Calculated properties

Task: estimate the ωB97M-V/SMD//B3LYP-D4 result for the second intermediate in the aqueous cleavage of the Si-Si bond of Si(SiH3)F2-SiH3 (a cluster model of silicon) by water (helped by F⁻) (3 further explicit waters, etchant at 1 mol/L, associative path; at this point: with the bond broken and a new group on the center).
Answer: intrinsic atomic orbital partial charge on the central silicon atom 1.64 e, charge of the departing Si atom in the intrinsic atomic orbital basis -0.26 e and Wiberg bond index of the newly formed Si–O bond 0.79

Q: What does r2SCAN+rVV10 give for O-deficient, Al-doped monoclinic Hf0.75Zr0.25O2 (P21/c), 12.5% of cation sites holding Al and 3.12% of O sites empty for charge neutrality (fully relaxed Hf21Zr7Al4O62 supercell, one special quasi-random structure)?
A: The orientationally averaged static dielectric constant, clamped cell is 17.7, the smallest principal component of the clamped static dielectric tensor is 14.7, the intermediate principal value of the clamped static dielectric tensor is 18.2 and the largest principal static dielectric constant at fixed strain is 20.3.

Task: estimate the PBEsol result for anatase TiO2:La,Ta (1 La and 1 Ta at Ti sites, 16-formula-unit cell) (minimum-energy configuration among those examined, symmetry C2, at zero applied stress, ideal anatase axes ordered a ≤ b) (remark: not checked against measurements).
Answer: unit cell parameter a 3.792 Å, unit cell parameter b 3.792 Å, length of lattice vector c 10.040 Å, volume per f.u. 36.10 Å^3 and largest departure of a unit-cell angle from 90° 0.2 degrees

Task: estimate the optB88-vdW//rev-vdW-DF2 result for the reaction AlCl3I* → AlCl3* + I* on Al-terminated Al3Ta(110) (remark: the same calculation in rev-vdW-DF2 missed its lab check).
Answer: activation energy from the adsorbed reactant 0.59 eV

Task: estimate the harmonic transition-state theory on optB88-vdW//rev-vdW-DF2 result for Co(NO)(a) → Co(a) + NO(a) on the CoAl(110) surface terminated by both Al and Co (remark: the same calculation in rev-vdW-DF2 missed its lab check on barriers; the saddle has no imaginary mode on a rigid slab; an earlier saddle may be higher).
Answer: 200 °C forward rate constant, log10(k/s⁻¹) 9.1, 300 °C forward rate constant, log10(k/s⁻¹) 9.6 and 400 °C forward rate constant, log10(k/s⁻¹) 10.0

Task: estimate the PBEsol result for the polar Pca2₁ phase of Hf0.5Zr0.5O2 with 6.25 cat.% La and compensating vacancies on 1.56% of O sites (one Hf15Zr15La2O63 quasi-random supercell as a single-domain (111) film, equibiaxial strain of +2%, Voigt axes set with 1 on the long axis and 3 on the polarization vector counted from the fluorite structure) (remark: not checked against measurements).
Answer: stiffness matrix element C44 72 GPa, stiffness matrix element C55 55 GPa and stiffness matrix element C66 89 GPa

Q: What does r2SCAN give for Zn substituting for Al at the Σ5 (310)[001] symmetric tilt grain boundary in NiAl with the CsCl structure (solute on the Al site 1.9 Å away from the interface plane, boundary area of 0.78 nm² per solute atom) (remark: not checked against measurements)?
A: The segregation energy relative to a substitutional site in bulk NiAl (negative = favorable segregation) is 0.00 eV.

Task: estimate the BEEF-vdW on rev-vdW-DF2 geometries result for an ordered monolayer of the phosphonic acid C2H7O3P (R-PO(OH)2 → RPO3H* + ½ H2, R = ethyl) on unmodified tungsten (110) (4.72 molecules per square nanometre, with 1 in the computational cell) (remark: not checked against measurements).
Answer: reaction energy per molecule relative to the uncoated surface and gas-phase molecules (negative = favorable) -2.34 eV and WF of the uncoated surface 5.07 eV

Task: estimate the ωB97M-V/SMD//B3LYP-D4 result for aqueous Si–O bond cleavage by H2O, assisted by H3PO4, in the low-k organosilicate model cluster Si(OSiH3)2(CH3)-OSiH3 (associative attack at 1 molar etchant, with 3 more water molecules included explicitly) (remark: this method missed its lab check).
Answer: free energy of the pre-reaction complex with respect to the isolated reactants at 25 °C 28.3 kJ mol⁻¹, free energy of the adduct intermediate relative to the isolated reactants at 25 °C 105.6 kJ mol⁻¹, Gibbs free energy of TS2 (Si–O bond cleavage with 2 H transfers) relative to the separated reactants at 25 °C 105.6 kJ mol⁻¹ and ΔG of the product complex vs. separated reactants (25 °C) 36.1 kJ mol⁻¹

Task: estimate the rev-vdW-DF2//r2SCAN+rVV10 result for (cyclopentadienyl)trimethoxohafnium adsorbed on amorphous Al2O3 film surface with an areal OH density of 7.2/nm² (surface cell area 1.11 nm²) (remark: not checked against measurements; one patch of a glass that a learned potential made; the slab has a lower form).
Answer: adsorption energy for molecular (undissociated) adsorption, negative if favourable -1.63 eV

Q: What does r2SCAN+rVV10 with spin–orbit coupling give for Nb-for-B substitution in a suspended h-BN monolayer (remark: such values missed their lab check)?
A: The (2+/+) CTL above the VBM is -1.67 eV, the ε(+2/+1) − E_vac is -7.72 eV, the (+/0) CTL above the VBM is 1.42 eV, the ε(+1/0) − E_vac is -4.62 eV, the (0/−) CTL above the VBM is 4.16 eV and the ε(0/-1) − E_vac is -1.88 eV.

Q: What does scalar-relativistic LDA give for an isolated pair of neutral H and Mo atoms (lowest electronic state found, relative to the separate atoms) (remark: not checked against measurements)?
A: The interaction energy at a separation of 0.6 Å is 62.73 eV, the interaction energy at a separation of 0.7 Å is 36.26 eV, the interaction energy at a separation of 0.8 Å is 21.12 eV, the interaction energy at a separation of 0.9 Å is 12.03 eV, the interaction energy at a separation of 1 Å is 6.346 eV and the interaction energy at a separation of 1.1 Å is 2.704 eV.

Task: estimate the ωB97M-V//ωB97X-D3(BJ) result for gaseous SiF3(py) (name: trifluoro(pyridine)silicon) (remark: not checked against measurements).
Answer: IP_ad 5.79 eV

Q: What does r2SCAN give for O segregant at the Σ11 (113)[1-10] STGB in fcc Ir (0.86 nm² per solute atom) (remark: not checked against measurements)?
A: The surface binding energy of the solute relative to a substitutional site in bulk Ir, negative for binding, for the site inherited from the cleaved boundary is -2.94 eV.

Task: estimate the scalar-relativistic ωB97M-V result for an isolated neutral Sc–Kr atom pair (zero of energy at infinitely separated atoms, lowest electronic state obtained) (remark: not checked against measurements).
Answer: interaction energy at a separation of 1.2 Å 64.67 eV, interaction energy at a separation of 1.3 Å 44.92 eV, interaction energy at a separation of 1.4 Å 31.53 eV, interaction energy at a separation of 1.5 Å 22.22 eV, interaction energy at a separation of 1.6 Å 15.67 eV and interaction energy at a separation of 1.8 Å 7.753 eV

Q: What does PBEsol + Boltzmann transport with a constant mean free path give for fcc La in Fm-3m (r2SCAN structure) (remark: the same calculation in r2SCAN missed its lab check; the structure isn't fully relaxed; the lattice has imaginary phonons at 295 K in one or more functionals)?
A: The ordinary R_H (295 K, B → 0) is -0.194 ×10⁻¹⁰ m³/C.